Calculations on a Zn atom (bonded to 4 O at 1.91 to 2.07 Å) in amorphous phase of InGaZnO4 (3 K/ps quench) (defect-free, quenched sample 6) with HSE06 on r2SCAN geometries (remark: such values missed their lab check; a learned potential made the glass) yield a ⁶⁷Zn quadrupolar coupling constant C_Q of -25.2 MHz.
Calculations on a Zn atom (with a share of the trapped electrons; neighbours O at 1.98, 2.05 and 2.12 Å; nearest metal Zn at 2.37 Å; 2.39 Å from the defect) at interstitial H (charge -1; as a hydroxyl; nearest metals Zn at 2.4 Å, Zn at 2.5 Å, Zn at 2.7 Å, Zn at 2.8 Å and Zn at 2.8 Å) in amorphous In-Zn oxide (In:Zn = 1:5) with LAK on r2SCAN geometries (remark: such values missed their lab check; a learned potential made the glass; it may ionize in a larger cell; metals trap two of the electrons, and in HSE06 such forms are almost never as stable as charge +1) yield a ⁶⁷Zn quadrupolar coupling constant C_Q of 24.5 MHz and a quadrupolar asymmetry parameter ηQ of 0.40.
With LAK on r2SCAN geometries, we obtain for a Zn atom (bonded to 4 O; 3.44 Å from the defect) at interstitial H (charge +1; as a hydroxyl; nearest metals Ga at 2.4 Å, Zn at 2.6 Å, Ga at 2.7 Å, Ga at 3.3 Å and In at 3.4 Å) in amorphous phase of In-Ga-Zn-O with 1:2:1 cation stoichiometry (remark: such values missed their lab check; a learned potential made the glass) a ⁶⁷Zn quadrupolar coupling constant C_Q of 44.7 MHz.
Calculations on a Zn atom (bonded to 4 O; 2.92 Å from the defect) at an O vacancy (charge 0; the missing O was bonded to 2 In and 2 Zn; nearest metals In at 1.5 Å, Zn at 1.9 Å, Zn at 2.4 Å, In at 2.5 Å and Zn at 2.9 Å) in amorphous In-Zn mixed oxide with a molar In-to-Zn ratio of 1:2 with DFT-r2SCAN (remark: such values missed their lab check; a learned potential made the glass; includes a lasting rearrangement of the glass) yield a ⁶⁷Zn quadrupolar coupling constant C_Q of 20.8 MHz and a quadrupolar asymmetry parameter ηQ of 0.47.
Calculations on a Zn atom (bonded to 4 O; 3.74 Å from the defect) at an O vacancy (charge 0; the missing O was bonded to 3 Ga; nearest metals Ga at 1.4 Å, Ga at 1.7 Å, Ga at 2.4 Å, Zn at 3.4 Å and Zn at 3.7 Å) in amorphous Ga-Zn mixed oxide with a molar Ga-to-Zn ratio of 1:2 with DFT-r2SCAN (remark: such values missed their lab check; a learned potential made the glass; includes a lasting rearrangement of the glass) yield a ⁶⁷Zn quadrupolar coupling constant C_Q of 11.3 MHz and a quadrupolar asymmetry parameter ηQ of 0.83.
With LAK on r2SCAN geometries, we obtain for a Zn atom (bonded to 4 O; 2.54 Å from the defect) at interstitial H (charge +1; as a hydroxyl; nearest metals Zn at 2.4 Å, Zn at 2.5 Å, Ga at 2.6 Å, Zn at 2.7 Å and Ga at 3.0 Å) in amorphous Ga-Zn mixed oxide with a molar Ga-to-Zn ratio of 2:1 (remark: such values missed their lab check; a learned potential made the glass; includes a lasting rearrangement of the glass) a ⁶⁷Zn quadrupolar coupling constant C_Q of 16.3 MHz.
With LAK on r2SCAN geometries, we obtain for a Zn atom (neighbours O at 1.83, 1.84 and 1.93 Å; nearest metal Zn at 3.13 Å; 2.41 Å from the defect) at an O vacancy (charge +2; the missing O was bonded to 1 In and 3 Zn; nearest metals Zn at 1.9 Å, Zn at 2.3 Å, Zn at 2.4 Å, In at 2.5 Å and In at 3.3 Å) in amorphous In-Zn mixed oxide with a molar In-to-Zn ratio of 2:1 (remark: such values missed their lab check; a learned potential made the glass) a ⁶⁷Zn quadrupolar coupling constant C_Q of 60.8 MHz and a quadrupolar asymmetry parameter ηQ of 0.36.
With HSE06 on r2SCAN geometries, we obtain for a Zn atom (bonded to 4 O at 1.92 to 2.04 Å) in amorphous In-Zn mixed oxide with a molar In-to-Zn ratio of 1:1 (defect-free, quenched sample 5) (remark: such values missed their lab check; a learned potential made the glass) a ⁶⁷Zn quadrupolar coupling constant C_Q of 21.5 MHz.
Calculations on a Zn atom (bonded to 4 O; 3.35 Å from the defect) at an O vacancy holding two H (charge 0; as two H on metals; the missing O was bonded to 2 Ga and 1 Zn; nearest metals Ga at 1.8 Å, Zn at 2.0 Å, Ga at 2.8 Å, Zn at 3.2 Å and Zn at 3.3 Å) in amorphous Ga-Zn mixed oxide with a molar Ga-to-Zn ratio of 1:5 with HSE06 on r2SCAN geometries (remark: such values missed their lab check; a learned potential made the glass; includes a lasting rearrangement of the glass) yield a ⁶⁷Zn quadrupolar coupling constant C_Q of -19.8 MHz.
With DFT-r2SCAN, we obtain for a Zn atom (bonded to 4 O; 3.79 Å from the defect) at an O vacancy (charge +2; the missing O was bonded to 4 Zn; nearest metals Zn at 2.2 Å, Zn at 2.4 Å, Zn at 2.5 Å, Zn at 2.8 Å and Zn at 3.5 Å) in amorphous In-Zn mixed oxide with a molar In-to-Zn ratio of 1:3 (remark: such values missed their lab check; a learned potential made the glass) a ⁶⁷Zn quadrupolar coupling constant C_Q of 24.2 MHz and a quadrupolar asymmetry parameter ηQ of 0.70.
With HSE06 on r2SCAN geometries, we obtain for a Zn atom (bonded to 5 O at 1.96 to 2.34 Å) in amorphous Ga-Zn mixed oxide with a molar Ga-to-Zn ratio of 1:1 (defect-free, quenched sample 4) (remark: such values missed their lab check; a learned potential made the glass) a ⁶⁷Zn quadrupolar coupling constant C_Q of 15.1 MHz.
With LAK on r2SCAN geometries, we obtain for a Zn atom (neighbours O at 1.95, 1.97 and 2.04 Å; H at 1.61 Å; nearest metal Zn at 2.80 Å; 1.61 Å from the defect) at an O vacancy holding two H (charge 0; as two H on metals; the missing O was bonded to 1 In and 2 Zn; nearest metals Zn at 1.9 Å, In at 2.1 Å, Zn at 2.1 Å, Zn at 2.8 Å and Zn at 3.0 Å) in amorphous In-Ga-Zn oxide (In:Ga:Zn = 5:1:6) (remark: such values missed their lab check; a learned potential made the glass; includes a lasting rearrangement of the glass; the sign means little, as η is near 1) a ⁶⁷Zn quadrupolar coupling constant C_Q of -15.8 MHz and a quadrupolar asymmetry parameter ηQ of 0.95.
Calculations on a Zn atom (bonded to 4 O at 1.94 to 2.02 Å) in amorphous phase of In-Ga-Zn-O with 2:1:3 cation stoichiometry (defect-free, quenched sample 5) with DFT-r2SCAN (remark: such values missed their lab check; a learned potential made the glass) yield a ⁶⁷Zn quadrupolar coupling constant C_Q of -19.0 MHz and a quadrupolar asymmetry parameter ηQ of 0.54.
Calculations on a Zn atom (bonded to 4 O at 1.95 to 2.02 Å) in amorphous Ga-Zn mixed oxide with a molar Ga-to-Zn ratio of 5:1 (defect-free, quenched sample 6) with HSE06 on r2SCAN geometries (remark: such values missed their lab check; a learned potential made the glass) yield a ⁶⁷Zn quadrupolar coupling constant C_Q of -10.1 MHz.
With HSE06 on r2SCAN geometries, we obtain for a Zn atom (bonded to 4 O at 1.95 to 2.10 Å) in amorphous In-Ga-Zn oxide (In:Ga:Zn = 5:1:3) (defect-free, quenched sample 6) (remark: such values missed their lab check; a learned potential made the glass) a ⁶⁷Zn quadrupolar coupling constant C_Q of 18.8 MHz.
With HSE06 on r2SCAN geometries, we obtain for a Zn atom (with a share of the trapped electrons; neighbours O at 1.94, 1.94 and 2.37 Å; nearest metal Ga at 2.36 Å; 1.82 Å from the defect) at an O vacancy with one H 4.0 Å away (charge -1; as H on metal; the missing O was bonded to 2 Ga and 2 Zn; the metals nearest to the vacant site are Ga at 1.3 Å, Zn at 1.8 Å, Zn at 2.0 Å, Zn at 3.1 Å and Ga at 3.6 Å) in amorphous phase of In-Ga-Zn-O with 1:3:6 cation stoichiometry (remark: such values missed their lab check; a learned potential made the glass; metals trap two of the electrons, and in HSE06 such forms are almost never as stable as charge +1; includes a lasting rearrangement of the glass) a ⁶⁷Zn quadrupolar coupling constant C_Q of 39.9 MHz and a quadrupolar asymmetry parameter ηQ of 0.67.
With HSE06 on r2SCAN geometries, we obtain for a Zn atom (bonded to 4 O at 1.97 to 2.09 Å) in amorphous phase of In-Ga-Zn-O with 1:1:4 cation stoichiometry (defect-free, quenched sample 6) (remark: such values missed their lab check; a learned potential made the glass) a ⁶⁷Zn quadrupolar coupling constant C_Q of 15.2 MHz.
Calculations on a Zn atom (bonded to 5 O at 1.98 to 2.29 Å) in amorphous phase of In-Ga-Zn-O with 3:2:1 cation stoichiometry (defect-free, quenched sample 5) with HSE06 on r2SCAN geometries (remark: such values missed their lab check; a learned potential made the glass) yield a ⁶⁷Zn quadrupolar coupling constant C_Q of -12.5 MHz.
Calculations on a Zn atom (bonded to 4 O; 3.64 Å from the defect) at an O vacancy holding one H (charge +1; as H on metal; the missing O was bonded to 2 Ga and 1 Zn; nearest metals Ga at 1.8 Å, Zn at 2.2 Å, Ga at 2.9 Å, Zn at 3.1 Å and Zn at 3.2 Å) in amorphous phase of In-Ga-Zn-O with 1:1:2 cation stoichiometry with HSE06 on r2SCAN geometries (remark: such values missed their lab check; a learned potential made the glass; includes a lasting rearrangement of the glass; the sign means little, as η is near 1) yield a ⁶⁷Zn quadrupolar coupling constant C_Q of 9.5 MHz.
Calculations on a Zn atom (bonded to 4 O; 3.59 Å from the defect) at an O vacancy holding one H (charge -1; as H on metal; the missing O was bonded to 2 In, 1 Ga and 1 Zn; nearest metals Zn at 2.0 Å, In at 2.2 Å, In at 2.3 Å, Ga at 2.5 Å and Ga at 3.3 Å) in amorphous phase of In-Ga-Zn-O with 4:1:1 cation stoichiometry with LAK on r2SCAN geometries (remark: such values missed their lab check; a learned potential made the glass; it may ionize in a larger cell; metals trap two of the electrons, and in HSE06 such forms are almost never as stable as charge +1; the sign means little, as η is near 1) yield a ⁶⁷Zn quadrupolar coupling constant C_Q of -23.2 MHz.
Calculations on a Zn atom (bonded to 4 O; 3.32 Å from the defect) at an O vacancy holding one H (charge +1; as H on metal; the missing O was bonded to 3 In and 1 Zn; nearest metals In at 2.1 Å, In at 2.2 Å, In at 2.6 Å, Zn at 3.3 Å and In at 3.4 Å) in amorphous In-Zn mixed oxide with a molar In-to-Zn ratio of 5:1 with DFT-r2SCAN (remark: such values missed their lab check; a learned potential made the glass) yield a ⁶⁷Zn quadrupolar coupling constant C_Q of 36.2 MHz and a quadrupolar asymmetry parameter ηQ of 0.46.
With LAK on r2SCAN geometries, we obtain for a Zn atom (bonded to 3 O; to 4 O without the defect; 3.63 Å from the defect) at interstitial H (charge -1; as a hydroxyl; nearest metals Ga at 2.6 Å, Ga at 2.7 Å, In at 2.7 Å, In at 2.8 Å and In at 3.2 Å) in amorphous phase of In-Ga-Zn-O with 3:1:1 cation stoichiometry (remark: such values missed their lab check; a learned potential made the glass; metals trap two of the electrons, and in HSE06 such forms are almost never as stable as charge +1) a ⁶⁷Zn quadrupolar coupling constant C_Q of 31.1 MHz.
With DFT-r2SCAN, we obtain for a Zn atom (bonded to 4 O at 1.89 to 2.02 Å) in amorphous phase of In-Ga-Zn-O with 2:1:2 cation stoichiometry (defect-free, quenched sample 5) (remark: such values missed their lab check; a learned potential made the glass; the sign means little, as η is near 1) a ⁶⁷Zn quadrupolar coupling constant C_Q of -15.7 MHz and a quadrupolar asymmetry parameter ηQ of 1.